Simulation summary

tetragonal NdOCl (P4/nmm, No. 129), point defect Va(Cl) by DD-RSH-CAM (remark: further charges may be stable; 4f levels left out) → transition level above valence band (+1/0) 5.70 eV, transition level below conduction band (+1/0) 1.54 eV, transition level above valence band (0/-1) 6.15 eV, transition level below conduction band (0/-1) 1.09 eV
monoclinic HfO2 (P21/c), Ti on Hf's site next to interstitial N by r2SCAN (remark: Ti_Hf–N_i(+5) may not be converged; Ti_Hf–N_i can rearrange into a lower defect) → transition level above valence band (+5/+3) -0.42 eV
tetragonal RbAuO(101) slab (I4/mmm, No. 139), half a layer of Rb termination above O by r2SCAN → surface energy 0.4 J/m²
NH4BePO4 (Pna21), (100) surface, ending in half a plane of H over half a plane of N2H4O2, half a plane of H and Be by r2SCAN → surface energy 0.5 J/m²
cinnabar-type HgTe, point defect Va(Hg), in the growth regime where the defect forms most readily by r²SCAN+rVV10 with HSE06 band edges → formation energy with Fermi level in mid gap 0.39 eV
rhombohedral GaAlO₃ (R32, No. 155), point defect Va(Ga) by r²SCAN with HSE06 band edges → unpaired electrons (charge -2) 1, unpaired electrons (charge -3) 0.00
monoclinic Ag₂TeSeS₂(010) slab (Cc, No. 9), S termination above Ag by r²SCAN+rVV10 → surface energy 0.4 J/m²
monoclinic SnPO₃F (P2₁/c, No. 14), point defect Snᵢ by HSE06 → transition level above valence band (+4/+2) 0.64 eV, transition level below conduction band (+4/+2) 3.82 eV, transition level above valence band (+2/0) 2.28 eV, transition level below conduction band (+2/0) 2.18 eV, transition level above valence band (0/-1) 3.09 eV, transition level below conduction band (0/-1) 1.36 eV
HfZrO4 (Pc), Mg on Hf's site next to Si on Hf's site, an ordered alloy by HSE06 (remark: the host may rearrange around Mg_Hf–Si_Hf(0)) → binding energy (positive if they attract) (Mg_Hf(-1) + Si_Hf(+1) → Mg_Hf–Si_Hf(0)) 1.78 eV
orthorhombic CaCuRhO₄(110) slab (Imma, No. 74), half a layer of Ca termination above 2 O by r2SCAN → surface energy 1.1 J/m²
tetragonal NaMgSb (P4/nmm, No. 129) by r²SCAN+rVV10 → energy of formation -0.6 eV per atom
rhombohedral Sr₆YRh(BO₃)₆(32̄1̄2) slab (R3̄, No. 148), O termination above O, O and O by r2SCAN → outer atoms move out from slab middle (O) -2.00 Å
rhombohedral Sb2Te3 (R-3m), Sb vacancy by HSE06 → transition level above valence band (0/-1) 0.00 eV, transition level below conduction band (0/-1) 0.45 eV, transition level above valence band (-1/-2) 0.00 eV, transition level below conduction band (-1/-2) 0.45 eV, transition level above valence band (-2/-3) 0.00 eV, transition level below conduction band (-2/-3) 0.45 eV
LaAgOS (P4/nmm), O vacancy by r²SCAN with HSE06 band edges (remark: further charges may be stable; The perfect crystal gains by a distortion that a defect or a carrier set off in another calculation, so it is probably unstable at 0 K, and these numbers are for the undistorted form) → transition level above valence band (+2/+1) 1.78 eV, transition level below conduction band (+2/+1) 0.59 eV
monoclinic NdP₅(010) slab (P2₁/m, No. 11), P termination above P, P and P, from the bulk band edges by r2SCAN (remark: 4f levels left out) → electron affinity 5.0 eV
monoclinic Ag₄P₂S₇ (C2/c, No. 15), point defect As(S), crystallographic site 4e, x/a = 0, y/b = -0.0, z/c = 0.25 by r²SCAN with HSE06 band edges → zero phonon line (electron capture at charge 0) 1.75 eV, relaxation energy (electron capture at charge 0) 0.24 eV, mean phonon energy (electron capture at charge 0) 40 meV, lower bound on the Huang Rhys factor (electron capture at charge 0) 6.1, classical barrier to nonradiative capture (electron capture at charge 0) 2.33 eV, emission peak if radiative (electron capture at charge 0) 1.51 eV